At the r²SCAN level, Ru_{i} migration in Ni3Si (Pm-3m) shows a Bader charge of Ru (in the lowest state) of -0.31 e, a magnetic moment of Ru (in the lowest state) of 0.15 μB, a relaxation volume (in the lowest state) of 23.0 Å³, a shortest Ru-Si distance (in the lowest state) of 2.50 Å and a shortest Ru-Ni distance (in the lowest state) of 2.54 Å.
At the r²SCAN on r²SCAN+rVV10 geometries level, a surface Ru atom (bonded to H and 9 Ru; level with the adsorbate-free surface's top heavy atom) beside intact adsorbed (3-aminopropyl)triethoxysilane on adsorbate-free Ru(0001) (surface coverage 0.63 nm⁻²) shows a Bader charge of Ru (ground state) of -0.02 e and a Bader charge of Ru (with the core hole, counting its charge) of -0.28 e.
According to r²SCAN, Ru on Zr's site in ZrSi2 (Cmcm) has a Bader charge of Ru of -0.90 e, a magnetic moment of Ru of 0 μB, a relaxation volume of -5.0 Å³ and a shortest Ru-Si distance of 2.39 Å.